Simulation summary

Compound  Symmetry  Case  Functional  Remark  Result
Ba2Ta2O7  Imma  holes  r2SCAN with spin–orbit coupling  -  Seebeck coefficient at 900 K and a carrier concentration of 1e+18 cm⁻³ 792 μV K⁻¹; Seebeck coefficient at 900 K and a carrier concentration of 1e+19 cm⁻³ 594 μV K⁻¹; Seebeck coefficient at 900 K and a carrier concentration of 1e+20 cm⁻³ 396 μV K⁻¹; Seebeck coefficient at 900 K and a carrier concentration of 1e+21 cm⁻³ 202 μV K⁻¹
C2 Ca1  I4/mmm  hole transport  HSE06 with spin–orbit coupling  -  Seebeck coefficient at 900 K and a carrier concentration of 1e+18 cm⁻³ 769 μV K⁻¹; Seebeck coefficient at 900 K and a carrier concentration of 1e+19 cm⁻³ 571 μV K⁻¹; Seebeck coefficient at 900 K and a carrier concentration of 1e+20 cm⁻³ 373 μV K⁻¹; Seebeck coefficient at 900 K and a carrier concentration of 1e+21 cm⁻³ 183 μV K⁻¹
Ag1 Ge1 In1 S4  I-4  electrons as charge carriers  HSE06 with spin–orbit coupling  -  Seebeck coefficient at 900 K and a carrier concentration of 1e+18 cm⁻³ -470 μV K⁻¹; Seebeck coefficient at 900 K and a carrier concentration of 1e+19 cm⁻³ -276 μV K⁻¹; Seebeck coefficient at 900 K and a carrier concentration of 1e+20 cm⁻³ -112 μV K⁻¹
Mg(BF4)F  C2/c  holes  HSE06 with spin–orbit coupling  The holes are so heavy that they may hop rather than move in bands, which the calculation assumes  Seebeck coefficient at 900 K and a carrier concentration of 1e+18 cm⁻³ 915 μV K⁻¹; Seebeck coefficient at 900 K and a carrier concentration of 1e+19 cm⁻³ 717 μV K⁻¹; Seebeck coefficient at 900 K and a carrier concentration of 1e+20 cm⁻³ 518 μV K⁻¹; Seebeck coefficient at 900 K and a carrier concentration of 1e+21 cm⁻³ 319 μV K⁻¹
Rb2As3  Fmmm  holes  r2SCAN with spin–orbit coupling  The undoped crystal's own electrons and holes change the coefficient by 10 μV/K or more up to 10¹⁸ per cm³ at 600 K and up to 10¹⁹ at 900 K, and the second set's often at heavier doping and lower temperature too. Those values hang on the gap, and on giving electrons and holes the same relaxation time. r2SCAN usually makes a gap too narrow. HSE06 gives these bands a gap of 0.93 eV  Seebeck coefficient at 900 K and a carrier concentration of 1e+18 cm⁻³ 178 μV K⁻¹; Seebeck coefficient at 900 K and a carrier concentration of 1e+19 cm⁻³ 352 μV K⁻¹; Seebeck coefficient at 900 K and a carrier concentration of 1e+20 cm⁻³ 220 μV K⁻¹; Seebeck coefficient at 900 K and a carrier concentration of 1e+21 cm⁻³ 75 μV K⁻¹
Cs2Au2SnS4  Fddd  electrons  HSE06 with spin–orbit coupling  -  Seebeck coefficient at 900 K and a carrier concentration of 1e+18 cm⁻³ -547 μV K⁻¹; Seebeck coefficient at 900 K and a carrier concentration of 1e+19 cm⁻³ -352 μV K⁻¹; Seebeck coefficient at 900 K and a carrier concentration of 1e+20 cm⁻³ -181 μV K⁻¹; Seebeck coefficient at 900 K and a carrier concentration of 1e+21 cm⁻³ -68 μV K⁻¹
Ge1 In2 Se4  C2/m  hole transport  r2SCAN with spin–orbit coupling  The undoped crystal's own electrons and holes change the coefficient by 10 μV/K or more up to 10¹⁹ per cm³ at 600 K and up to 10²⁰ at 900 K, and the second set's often at heavier doping and lower temperature too. Those values, of which some even have their sign reversed, hang on the gap, and on giving electrons and holes the same relaxation time. r2SCAN usually makes a gap too narrow. HSE06 gives these bands a gap of 0.56 eV  Seebeck coefficient at 900 K and a carrier concentration of 1e+18 cm⁻³ -25 μV K⁻¹; Seebeck coefficient at 900 K and a carrier concentration of 1e+19 cm⁻³ 44 μV K⁻¹; Seebeck coefficient at 900 K and a carrier concentration of 1e+20 cm⁻³ 236 μV K⁻¹; Seebeck coefficient at 900 K and a carrier concentration of 1e+21 cm⁻³ 107 μV K⁻¹
GeIrTe  P21/c  electrons  HSE06 with spin–orbit coupling  -  Seebeck coefficient at 900 K and a carrier concentration of 1e+18 cm⁻³ -749 μV K⁻¹; Seebeck coefficient at 900 K and a carrier concentration of 1e+19 cm⁻³ -561 μV K⁻¹; Seebeck coefficient at 900 K and a carrier concentration of 1e+20 cm⁻³ -366 μV K⁻¹; Seebeck coefficient at 900 K and a carrier concentration of 1e+21 cm⁻³ -181 μV K⁻¹
ordered AuSe0.5S0.5  Cm  hole transport  HSE06 with spin–orbit coupling  -  Seebeck coefficient at 900 K and a carrier concentration of 1e+18 cm⁻³ -77 μV K⁻¹; Seebeck coefficient at 900 K and a carrier concentration of 1e+19 cm⁻³ 315 μV K⁻¹; Seebeck coefficient at 900 K and a carrier concentration of 1e+20 cm⁻³ 267 μV K⁻¹; Seebeck coefficient at 900 K and a carrier concentration of 1e+21 cm⁻³ 108 μV K⁻¹
Ba1 Cu1 S2 Se1 Y1  Cmcm  electrons as charge carriers  HSE06 with spin–orbit coupling  -  Seebeck coefficient at 900 K and a carrier concentration of 1e+18 cm⁻³ -580 μV K⁻¹; Seebeck coefficient at 900 K and a carrier concentration of 1e+19 cm⁻³ -383 μV K⁻¹; Seebeck coefficient at 900 K and a carrier concentration of 1e+20 cm⁻³ -194 μV K⁻¹; Seebeck coefficient at 900 K and a carrier concentration of 1e+21 cm⁻³ -59 μV K⁻¹
Ba2 Ca1 Sn1 Te4  P2/m  electrons as charge carriers  HSE06 with spin–orbit coupling  -  Seebeck coefficient at 900 K and a carrier concentration of 1e+18 cm⁻³ -646 μV K⁻¹; Seebeck coefficient at 900 K and a carrier concentration of 1e+19 cm⁻³ -449 μV K⁻¹; Seebeck coefficient at 900 K and a carrier concentration of 1e+20 cm⁻³ -257 μV K⁻¹; Seebeck coefficient at 900 K and a carrier concentration of 1e+21 cm⁻³ -101 μV K⁻¹
CuAu-I-type GaSb0.5As0.5  -  hole transport  r2SCAN with spin–orbit coupling  The undoped crystal's own electrons and holes change the coefficient by 10 μV/K or more up to 10¹⁹ per cm³ at 600 K and up to 10¹⁹ at 900 K, and the second set's often at heavier doping and lower temperature too. Those values, of which some even have their sign reversed, hang on the gap, and on giving electrons and holes the same relaxation time. r2SCAN usually makes a gap too narrow. HSE06 gives these bands a gap of 0.47 eV  Seebeck coefficient at 900 K and a carrier concentration of 1e+18 cm⁻³ -93 μV K⁻¹; Seebeck coefficient at 900 K and a carrier concentration of 1e+19 cm⁻³ 114 μV K⁻¹; Seebeck coefficient at 900 K and a carrier concentration of 1e+20 cm⁻³ 195 μV K⁻¹; Seebeck coefficient at 900 K and a carrier concentration of 1e+21 cm⁻³ 86 μV K⁻¹